Compound & Symmetry & Case & Functional & Remark & Result \\
\hline
bare non-crystalline Al₂O₃ & - & C atom (bonded to H, 2 C and Ru; one of 10 alike) of intact adsorbed RuCp2, 0.90 nm⁻² coverage & r2SCAN ΔSCF on r2SCAN+rVV10 geometries & not checked against measurements; one small patch, and a learned potential made the glass; a bond of the surface opens & core-level C 1s binding-energy shift (relative to C bonded to H, 2 C and Ru in gaseous RuCp2) 1.78 eV; initial-state part of the C 1s shift (relative to C bonded to H, 2 C and Ru in gaseous RuCp2) 2.62 eV; final-state (screening) part of the C 1s shift (relative to C bonded to H, 2 C and Ru in gaseous RuCp2) -0.84 eV \\
2H-WS2 & P63/mmc & Cl on S's site, net spin 0 μB at charge +1 and 1 μB at charge 0 & HISS & this method missed its lab check & transition level above valence band (+1/0) 1.07 eV; transition level below conduction band (+1/0) 0.58 eV \\
Cl-passivated Ge(110) & - & reaction AsH3(g) + Cl* → AsH2* + HCl(g) (exchange with a surface group; the two bonds swap partners) at a surface Ge atom, surface cell area 1.36 nm² & transition-state theory on r2SCAN+rVV10 & not checked against measurements; includes the strain of a crowded layer & log10 of the rate of crossing the barrier in s⁻¹ (from the gas at 1 Torr, per free site, 300 °C) -15.0; log10 of the rate of crossing the barrier in s⁻¹ (from the gas at 1 Torr, per free site, 400 °C) -12.4; log10 of the rate of crossing the barrier in s⁻¹ (from the gas at 1 Torr, per free site, 500 °C) -10.5; log10 of the rate constant of crossing the barrier in s⁻¹ (from the adsorbed state, 300 °C) -7.3; log10 of the rate constant of crossing the barrier in s⁻¹ (from the adsorbed state, 400 °C) -4.7 \\
the reaction Ir(hfac)(CO)2* → Ir(CF3C(O)CC(CF3)O)(CO)2* + H* on Ir(100) & - & hfac: hexafluoroacetylacetonate & optB88-vdW//rev-vdW-DF2 & this method puts whole depositions too far uphill & reaction energy (each species adsorbed separately) -0.33 eV \\
bare monoclinic HfO2(-111) & - & C atom (in C3H5O2; bonded to 2 H and 2 C) of reacted EtCOOH (split into C3H5O2 (on Hf) and H (on O)), coverage 0.76 per nm² & r2SCAN ΔSCF on r2SCAN+rVV10 geometries & its lab check passed, but had no case like this; other products may be lower & core-level C 1s binding energy (from the vacuum level of the adsorbate-free surface, calibrated to one measured line) 290.49 eV \\
ZrHfO₄ & Pc, #7 & Hᵢ-W(Hf) associate, M_tot = 1 μ_B at q = +2, M_tot = 2 μ_B at q = +1, metastable state at q = +2 & HSE06 hybrid DFT & the pair isn't bound at some charges; the host also self-traps holes; such energies were too low in their lab check & vertical emission energy if radiative (hole capture at charge +1) 2.18 eV; vertical photoionization energy (hole release from charge +2) 3.94 eV \\
amorphous indium gallium zinc oxide with an atomic ratio of In:Ga:Zn = 2:3:1 & - & Ga atom (bonded to 5 O; 3.78 Å from the defect) at an O vacancy with one H 3.0 Å away (charge -1; as H on metal; the missing O was bonded to 2 Ga and 1 Zn; the metals nearest to the vacant site are Zn at 1.8 Å, In at 2.0 Å, In at 2.5 Å, Ga at 3.3 Å and Ga at 3.5 Å) & HSE06 on r2SCAN geometries & such values missed their lab check; a learned potential made the glass; metals trap two of the electrons, and in HSE06 such forms are almost never as stable as charge +1; includes a lasting rearrangement of the glass & quadrupole coupling C_Q of ⁷¹Ga -15.9 MHz \\
tetragonal (P42/nmc) HfO₂:Y with Y at a cation-site fraction of 6.25% and compensating V_O at an O-site fraction of 1.56% & - & epitaxially strained to the (001) plane of the polar phase at 0% biaxial strain, in its own lowest-energy orientation, single Hf₃₀Y₂O₆₃ SQS & HSE06 on r2SCAN+rVV10 geometries & not checked against measurements; the tetragonal cell is distorted, and is tetragonal only on average & calculated band gap (counting any defect levels) 6.1 eV \\
one Ta atom on free-standing pristine monolayer 1H-WSe2, at 6% biaxial tension & - & at its deepest site & r2SCAN+rVV10 & - & distance from the sheet's mid-plane 0.00 Å; Bader charge of Ta 1.43 e; Hirshfeld moment of Ta 0.16 μB; net spin moment 1 μB; shortest Ta-Se distance 2.57 Å; shortest Ta-W distance 2.67 Å \\
2D α-In₂Se₃-like AlGaS₂Se with the bottom-to-top atomic sequence S-Al-Se-Ga-S & - & polar form = fourfold metal below, reversed form = fourfold metal above, evaluated at the polar form's lattice & r2SCAN+rVV10 & not checked against measurements & Al-S distance (Al with 6 neighbors) 2.36 Å; Al-Se distance (Al with 6 neighbors) 2.64 Å; Ga-Se distance (Ga with 4 neighbors) 2.32 Å; Ga-S distance (Ga with 4 neighbors) 2.34 Å \\
bare β-Ga₂O₃ (010) surface & - & O atom (in CHO2; bonded to C, and to Ga of the surface; one of 2 alike) of reacted HCOOH (split into CHO2 (on Ga) and H (on O)), 0.73 nm⁻² coverage & r2SCAN+rVV10 & the surface is metastable, as it has a lower form; other products may be lower & bond length O-C 1.25 Å; bond length O-Ga (to the surface) 1.94 Å; height above the adsorbate-free surface's top heavy atom 1.6 Å \\
BN & F4̄3m, #216 & B recoil, coordination 4 N, 184-atom box, 0 K, recoil angle ≈3° to [111] and 3° to a PKA-to-neighbor bond vector, impact parameter b = 0.1 Å for N 1.6 Å ahead & r2SCAN molecular dynamics & - & farthest excursion of the struck atom (after a recoil of 42.8 eV) 0.86 Å \\
a bilayer of GaSe-type GaInS2 (S-In-Ga-S from the bottom) on SnSe2 in AbC AccA stacking & - & sites lettered from the bottom, anions in capitals, strained to a common lattice & optB86b-vdW & not checked against measurements & electrostatic potential step (vacuum above minus below) 281.7 mV; interlayer shear mode of rigid layers 14.4 cm-1; interlayer breathing mode of rigid layers 27.7 cm-1 \\
NbP & I4₁md, #109 & NbAs-type crystal, [110] shear loading on (001), cell otherwise free to relax & DFT (PBEsol) & the same calculation in r2SCAN missed its lab check & ideal shear strength (first peak of the true stress) 17.1 GPa \\
bare Mo(110) surface & - & band of the up-and-down vibration of H bonded to three Mo (mixed with the in-plane vibration of H bonded to three Mo; one mode per cell) at the reacting site after the step C5H5* → C5H4* + H* (earlier: Cp is adsorbed alone), 1.1 nm² supercell & r2SCAN+rVV10 & such values missed their lab check in r2SCAN+rVV10; the product may have lower forms & harmonic wavenumber 1219 cm-1; harmonic wavenumber with D in place of H 863 cm-1 \\
hexagonal La₂O₃ & P3̄m1, #164 & point defect Bi(La), net spin moment: 1 μB for charge -1, 0 μB for charge -2 & HSE06 hybrid DFT & one charge is never the lowest (negative U); the same atoms are lower as another defect; such values missed their lab check & relaxation energy (charge -1, from the geometry of charge -2) 1.12 eV; Huang Rhys factor (charge -1, from the geometry of charge -2) 56; effective phonon energy (charge -1, along the -1/-2 configuration coordinate) 16 meV; relaxation energy (charge -2, from the geometry of charge -1) 1.20 eV; Huang Rhys factor (charge -2, from the geometry of charge -1) 50; effective phonon energy (charge -2, along the -1/-2 configuration coordinate) 20 meV \\
α-cristobalite SiO2(101) with 4.9 single silanols per nm² & - & band of the antisymmetric Si-Cl stretch of Cl bonded to Si (mixed with the skeletal bend at Si bonded to three Cl and O; 3 modes per cell) at the reacting site after the step Hf-O-H* + SiCl4 → Hf-O-SiCl3* + HCl (earlier: HfCl4 binds at O-H and loses Cl as HCl, then H2O replaces the grafted group's Cl with OH, releasing HCl (three times)), 1.6 nm² cell & r2SCAN+rVV10 & such values missed their lab check in r2SCAN+rVV10; the product may have lower forms & harmonic wavenumber of the band's lowest mode 595 cm-1; harmonic wavenumber of the band's highest mode 624 cm-1; harmonic wavenumber (as seen by a field normal to the surface) 621 cm-1; harmonic wavenumber (as seen by a field parallel to the surface) 603 cm-1 \\
reaction Ru(tmm)(CO)3* → Ru(CO)3* + tmm* on Al-terminated RuAl(100) precovered with 14.9 Al per nm² & - & 1.61 nm² cell, tmm: trimethylenemethane & harmonic transition-state theory on rev-vdW-DF2 & this method missed its lab check on clean surfaces' barriers; the barrier may be far too high, as the path may not begin at the reactant's lowest pose; the surface itself rearranges; the layer is metastable; the path may rise further; only an estimate, as no saddle converged; may be too fast, as any rise to the separated fragments isn't counted & log10 of the reaction probability per collision from the gas (300 °C) 0.0 \\
unsaturated bond on a Si atom bonded to three other Si atoms, close to the interface of Al₂O₃ on Si(001) & - & 0.5 Å into the Si from interface 2, the lower (001) face of Si against Al2O3, total charge 0, reaction: Si• + H2 → Si-H + H & HSE06 hybrid DFT & one path at one site in one model; this method missed its lab check & reaction energy from separated reactants to separated products 1.06 eV \\
amorphous InGaZnO4 (cooled at 3 K/ps) & - & O atom (bonded to 1 In, 1 Ga and 1 Zn; 3.25 Å from the defect) at an O vacancy (charge +2; the missing O was bonded to 1 In, 1 Ga and 1 Zn; nearest metals In at 2.1 Å, Ga at 2.4 Å, Zn at 2.7 Å, Ga at 3.6 Å and Ga at 3.7 Å) & r2SCAN meta-GGA & not checked against measurements; a learned potential made the glass; includes a lasting rearrangement of the glass; without the cell's charged background, about 0.2 eV higher per unit of positive charge; with the core hole its sign may differ & initial-state O 1s binding-energy shift (relative to its element's mean in the defect-free film) -0.32 eV; initial-state O 1s binding-energy shift (relative to the same atom without the defect) 0.07 eV \\
wurtzite GaN & P6₃mc, #186 & Liᵢ-Ca(Ga) associate, charge +1, spin 1/2, about Cs symmetry, nucleus: Ga with 4 N at 1.93 to 1.95 Å, 4.6 Å from the atom with the most spin, mean of 2 alike & HSE06 hybrid DFT & the isotropic part lacks core polarization & principal ⁶⁹Ga hyperfine value (smallest in size) 2.49 MHz; principal ⁶⁹Ga hyperfine value (middle in size) -7.71 MHz; principal ⁶⁹Ga hyperfine value (largest in size) -7.93 MHz \\
zinc-blende InP & F-43m & Ti on In's site, net spin 0 μB at charge +1 and 1 μB at charge 0 & r2SCAN + one-dimensional multiphonon theory with HSE06 coupling & other routes probably dominate; depends on where the coupling is taken; such values missed their lab check badly, and real capture can be far faster & direct multiphonon capture cross-section at 300 K (electron capture at charge +1) 2.7e-23 cm² \\
SiH₃Cl* dissociation to SiH₂Cl* and H* on CH₃CH(CH₃)O-precovered (4.4 nm⁻²), Si-terminated C54-TiSi₂(111) & - & 1.36 nm² surface supercell & harmonic transition-state theory on RPBE//rev-vdW-DF2 & the layer has a lower arrangement that the search missed; the surface itself rearranges; counts from the reactant's rearranged layer; the top may be too high, as its layer is in a higher form than the reactant's; the search may have missed a lower arrangement of the layer; any barrier to entering the layer is left out & log10 of the reaction probability per collision from the gas (300 °C, if the layer doesn't block it) -18.3 \\
an O vacancy with added F near the interface of HfO2 on GaN(0001) & - & 0.8 Å into the amorphous HfO2 from interface 1, the Ga face, (0001), of GaN against HfO2 & HSE06 hybrid DFT & one site in one model & net spin moment (charge state +1) 0.00 μB; length of the F atom's shortest bond, to Ga (charge state +1) 1.916 Å; intrinsic atomic orbital (IAO) charge of the F atom (charge state +1) -0.47 e \\